DFT results

We ran N12 on a neutral missing manganese atom (4-fold site) in cubic Mn7CdO12 (40-atom host supercell) and found that its DOS within ~0.4 eV of EF is 0.468 states/eV per atom, its spin polarization near the Fermi level is -24.50 %, its net spin magnetization integrated over the cell is 44.56 μB and its maximum site-projected spin moment is 3.614 μB.